Calculated properties

Task: estimate the ωB97M-V//ωB97X-D3(BJ) result for gaseous SBr (name: sulfur monobromide).
Answer: adiabatic ionization energy 9.38 eV

Task: estimate the ωB97M-V//ωB97X-D3(BJ) result for gaseous CH3CH2CH2CH2O (remark: not checked against measurements).
Answer: adiabatic ionization potential with rearrangement of the cation 6.03 eV

Q: What does B2GP-PLYP-D3(BJ)//ωB97X-D3(BJ) give for gaseous AlCl2(NH2) (name: amidodichloroaluminium) (remark: not checked against measurements)?
A: The adiabatic ionization energy is 9.87 eV, the adiabatic electron affinity is 0.58 eV and the vertical electron detachment energy of the anion is 1.97 eV.

Q: What does ωB97M-V//ωB97X-D3(BJ) give for gaseous GeCl3(NHtBu) (name: (tert-butylamino)trichlorogermane) (remark: not checked against measurements; the ion is at best metastable)?
A: The adiabatic ionization energy is 8.78 eV.